Simulation summary

HSE06 on r2SCAN geometries gives a Ga atom (bonded to 3 O and 1 H; to 4 O without the defect; 1.84 Å from the defect) at an O vacancy holding one H (charge +1; as H on metal; the missing O was bonded to 2 Ga and 1 Zn; nearest metals Ga at 1.7 Å, Ga at 1.8 Å, Zn at 3.4 Å, Ga at 3.9 Å and In at 3.9 Å) in amorphous InGaZnO4 of low density (5.24 g/cm³) (remark: such values missed their lab check; a learned potential made the glass) a ⁷¹Ga quadrupole coupling constant (C_Q) of 35.1 MHz.